DFT results

Calculations on NaCd4P3 (R-3m) with sX-LDA yield a calculated Eg^dir of 0.326 eV.
Calculations on Ca5Au2(001) surface (C2/c) (3.8 Å thick film) with GGA-PBEsol yield a vacuum work function of 2.71 eV.
Experimentally, CsK2Sb (cubic, AlCu2Mn type, Fm-3m) has a band gap of 1.0 eV (p-type). With HSEsol, we obtain for cubic caesium potassium antimonide(110) surface (12.1 Å thick film) a calculated Eg^dir of 0.867 eV.
Calculations on a Co_Fe center (site 2 of 2) in LiFeO3 (P1) (1 out of 6) with r²SCAN+rVV10 (remark: not the ground state; doubtful: it includes the strain energy of another functional's geometry) yield a ΔE_sub of 1.59 eV.
With HSE, we obtain for MgLa2SnO6 (R-3) a volume per atom of 12.8 Å³ per atom.
Calculations on ScTi7As8 (Cm) with PET-MAD-S 1.6 (machine-learned potential) yield a vt (polycrystal) of 3.568 km s⁻¹ and a Debye characteristic temperature from elastic data of 451.0 K.
With HSE, we obtain for NiAu4Ag(101) surface (P4/mmm) (11.1 Å thick film) a density of states within about 0.2 eV of the Fermi energy of 0.370 states/eV per atom.
With r²SCAN+rVV10, we obtain for the (100) surface of NiAgZn4 (C2/m) (8.6 Å film) (remark: doubtful) a density of states within about 0.2 eV of the Fermi energy of 0.344 states/eV per atom.
With HSE, we obtain for an O_F center in Cs2NaTlF6 (Fm-3m) (O doping level: 16.7%) a M_tot per cell of 1 μ_B and a highest spin magnetic moment among all atomic sites of 0.971 μ_B.
With HSE, we obtain for a Sc_Ti center (site 1 of 2) in hexagonal barium metatitanate (1 out of 6) (remark: doubtful: it includes the strain energy of another functional's geometry) a ΔE_sub of 1.83 eV.
Calculations on a Bi_Cu center (site 2 of 2) in famatinite-type Cu3SbSe4 (1 out of 24) with GGA-PBEsol yield a ΔE_sub of 1.01 eV.
As measured, undoped ZnMoO4 (wolframite, P2/c) has a band gap of 3.22 eV. Calculations on a substitutional vanadium impurity at the zinc site in monoclinic zinc molybdenum oxide (1 out of 4) with GGA-PBEsol yield a calculated largest gap near EF of 1.929 eV and a calculated gap between the highest occupied and lowest unoccupied levels of 0.000 eV.
With GGA-PBEsol, we obtain for a Cd_In center in Rh7In (Fm-3m) (1 out of 4) a ΔE_sub of 0.87 eV.
With MACE-MPA-0 (machine-learned potential), we obtain for a Cu_Al[0] center (14-fold site) in YbCu4Al8 (Immm) (26-atom supercell, referenced to the pure elements) an E_form of -0.01 eV.
With M06-SX, we obtain for a neutral H vacancy in NaHF2 (Pnnm) (32-atom cell) (remark: doubtful) a calculated largest gap near EF of 5.096 eV.
Calculations on CdZnO2(100) surface (Pna2_1) (8.8 Å thick film) with optPBE-vdW yield a calculated band gap Eg of 0.57 eV.
Calculations on TiTaNbRh (P4mm) with mBEEF (remark: doubtful: it includes the strain energy of another functional's geometry) yield a formation energy of -0.39 eV atom⁻¹.
With r²SCAN+D3(BJ), we obtain for Ga substituting for Cd (site 3 of 3) in MgCd6Te7 (Cm) (1 in 12) (remark: doubtful: it includes the strain energy of another functional's geometry) a ΔE_sub of 1.24 eV.
Calculations on an Au_Nb[0] center in NbAu2 (I4/mmm) (supercell of 27 atoms) with HSE yield a density of states within about 0.4 eV of the Fermi energy of 0.539 states/eV per atom.
With PET-OMat-S (machine-learned potential), we obtain for Mg3Sc4Ru (P4/mmm) (remark: without LO-TO splitting) a highest phonon wavenumber at q = 0 (without LO–TO splitting) of 294 cm-1.
With MACE-MPA-0 (machine-learned potential), we obtain for Bi2AsSe (R-3m) (remark: doubtful: it relaxed to a cell whose proportions differ from the given one's by over 8%) a volume per atom of 28.2 Å³ per atom.
Calculations on NiO2F(110) surface (C222_1) (11.9 Å thick film) with GGA-PBEsol yield a vacuum work function of 6.42 eV.
Calculations on Ni2Cu13 (P-1) with GGA-PBEsol yield a formation energy of 0.00 eV atom⁻¹.
Calculations on clinopyroxene CaZnGe2O6(001) surface (C2/c) (10.5 Å thick film) with DFT-LDA yield a CBM depth below vacuum of 4.06 eV.